Computed values

the gas-phase reaction BiMe2(OH) → BiMe2 + OH was studied in a collision-limit estimate on ωB97M-V//PBE0-D3(BJ) (remark: not checked against measurements), where its upper-bound log10 k(p→∞) at 200 °C, with k in s⁻¹ equals -15.9, its upper-bound log10 k(p→∞) at 300 °C, with k in s⁻¹ equals -10.1 and its upper-bound log10 k(p→∞) at 400 °C, with k in s⁻¹ equals -6.1. orthorhombic Ca-Mg-Pd compound Ca2MgPd2 in Immm (monocrystalline with (100) top facet, current flow along [010], zero surface specularity) was studied in r2SCAN + a Boltzmann size-effect model (remark: not checked against measurements; its bulk resistivity comes from a calculation that missed its lab check), where its line resistivity at 295 K (5 nm CD, aspect ratio 1) equals 27.9 micro-ohm cm, its line resistivity at 295 K (10 nm CD, aspect ratio 1) equals 17.7 micro-ohm cm and its line resistivity at 295 K (20 nm CD, aspect ratio 1) equals 12.4 micro-ohm cm. Within r2SCAN+rVV10, rutile TiO2 ((101) film at +3% biaxial strain, space group P1, the ideal rutile cell's axes) (remark: not checked against measurements; undoped rutile TiO2 comes out much too soft) is found to have an average polar displacement of Ti along a of 0.002 angstrom, an average polar shift of Ti in the b direction of 0.001 angstrom, an average polar displacement of Ti along c of 0.001 angstrom and a formal-charge ionic polarization of 0.4 μC cm⁻². Within optB88-vdW//rev-vdW-DF2, RuCp2 adsorbed on Ru(0001) precovered with 3.8 NH per nm² (1.59 nm² cell) (remark: the same calculation in rev-vdW-DF2 missed its lab check on clean surfaces) is found to have a binding energy to the surface (negative if bound) of -0.87 eV. Within rev-vdW-DF2, the reaction 3 Ir(CH2CHCH2)3(g) + SiH2Cl2(g) → Ir3Si(s) + 9/2 CH3CHCH2(g) + 9/2 CH2CCH2(g) + 2 HCl(g) (remark: this method missed its lab check, putting depositions too far uphill) is found to have an electronic energy of reaction of 1.60 eV, a reaction free energy at 200 °C with each gas at 1 bar of -4.84 eV, a reaction free energy at 300 °C with each gas at 1 bar of -6.07 eV and a reaction free energy at 400 °C with each gas at 1 bar of -7.28 eV. Within PBE0-D3(BJ)//ωB97X-D3(BJ), the gas-phase reaction HfCpCl3 + HOSiH2OSiH2OH → Hf(OSiH2OSiH2OH)CpCl2 + HCl (path: proton relay through the neighboring OH; second reactant: a molecular model of a pair of neighbouring silanols; surface modeled: silica) (remark: not checked against measurements; the direct proton transfer may be lower) is found to have a ΔH‡ (298 K, singlet path, vs. separated reactants) of -7.2 kJ/mol. An O atom (bonded to 1 In, 1 Ga and 1 Zn at 1.83 to 2.07 Å) in amorphous In-Ga-Zn oxide (In:Ga:Zn = 1:3:2) (defect-free, quenched sample 5) was studied in r2SCAN with semicore states (remark: such values missed their lab check; a learned potential made the glass), where its oxygen-17 quadrupolar coupling C_Q equals 5.22 MHz. Within a collision-limit estimate on ωB97M(2)//PBE0-D3(BJ), the gas-phase reaction ZnH(OMe) → Zn(OMe) + H (remark: not checked against measurements) is found to have an upper-bound log10 k(p→∞) at 200 °C, with k in s⁻¹ of -20.9, an upper-bound log10 k(p→∞) at 300 °C, with k in s⁻¹ of -14.4 and an upper-bound log10 k(p→∞) at 400 °C, with k in s⁻¹ of -9.8. the O-containing (110) twin boundary of NiSi (structure type MnP, O in interstitial positions) (areal solute density 1.47 atoms/nm²) was studied in RPBE (remark: not checked against measurements), where its segregation energy relative to the equivalent site in bulk NiSi (negative if bound), most stable site equals -0.64 eV. Within transition-state theory on optB88-vdW//r2SCAN+rVV10, (dimethylamino)trimethylsilane adsorbed on OH-terminated wz-CoO(0001), 5.7 bridge-bonded OH per nm², a model for cobalt's native oxide (cell footprint 1.40 nm², gas pressure set to 10 Pa) (remark: not checked against measurements; this method nearly closes the oxide's gap) is found to have a log10 θ_eq of the intact molecule at 250 °C, neglecting reactions of -5.8. Within ωB97M-V/SMD//B3LYP-D4, the aqueous cleavage of the Ge-N bond of Ge(OH)3-NHGeH3 (a cluster model of germanium oxynitride) by H3PO4 (associative pathway, 3 additional explicit waters, etchant concentration 1 mol/L) (remark: this method missed its lab check) is found to have a reactant-complex free energy at 25 °C, referenced to the free reactants of -2.4 kJ/mol, a Gibbs free energy of the first transition state (Ge-O bond formation) relative to the separated reactants at 25 °C of 4.6 kJ/mol, a ΔG_IM relative to the sum of the isolated reactants (adduct intermediate, T = 25 °C) of -29.7 kJ/mol, a Gibbs free energy change ΔG on going from the separated reactants to the second TS (Ge–N scission) at 25 °C of 14.8 kJ/mol and a ΔG(separated reactants → product complex) at 25 °C of -35.2 kJ/mol. orthorhombic La2Al3Ge4 (lanthanum aluminum germanide) in Cmce (r2SCAN cell and atomic positions, with b > c > a) was studied in hybrid DFT (HSE06), where its ballistic conductance per unit area across the (001) plane equals 0.225 ×10¹⁵ S/m², its ballistic conductance per unit area across the (100) plane equals 0.330 ×10¹⁵ S/m², its ballistic conductance per unit area across the (010) plane equals 0.162 ×10¹⁵ S/m², its ballistic conductance per unit area across the (110) plane equals 0.319 ×10¹⁵ S/m², its ballistic conductance per unit area across the (101) plane equals 0.318 ×10¹⁵ S/m² and its ballistic conductance per unit area across the (011) plane equals 0.208 ×10¹⁵ S/m². Within PBEsol ΔSCF on r2SCAN+rVV10 geometries, a surface Mo atom (bonded to 2 O and 10 Mo, and to Cl of the adsorbate; 1.1 Å below the adsorbate-free surface's top heavy atom) beside intact adsorbed AlMe2Cl on O-covered Mo(110) (0.50 ML, threefold sites, 2×1) (surface coverage 0.89 nm⁻²) (remark: its lab check passed, but had no case like this; at best metastable, as a reacted form is lower) is found to have a Mo 3d5/2 binding energy (referenced to the Fermi level, calibrated to one measured line) of 228.29 eV and an E_B(Mo 3d5/2) − E_B(substrate Mo 3d5/2) of 0.39 eV. Within PBE0-D3(BJ), the gas-phase reaction TiCl2(NMe2)2 → TiCl2(NMe2) + NMe2 (remark: not checked against measurements) is found to have a bond dissociation enthalpy (BDE) at 298 K of 296.0 kJ/mol and a ΔS_rxn at 298 K and 1 bar of 185 J/(mol K). A B atom (in BCl2; bonded to 2 Cl, and to 2 Ru of the surface) of reacted BCl3 (split into BCl2 (on Ru) and Cl (on Al and Ru)) on bare, unpassivated (110) RuAl (surface coverage 1.00 nm⁻²) was studied in r2SCAN ΔSCF on r2SCAN+rVV10 geometries (remark: its lab check passed, but had no case like this; other products may be lower), where its B 1s binding energy (referenced to the Fermi level, calibrated to one measured line) equals 190.58 eV. Within optB88-vdW//rev-vdW-DF2, cyclo[CCCH2CH2CCCH2CH]* → CCH2CH2CCCH2CHC* on Ir(111) (remark: the same calculation in rev-vdW-DF2 missed its lab check) is found to have a forward barrier E_a,fwd, referenced to the adsorbed reactant of 1.07 eV.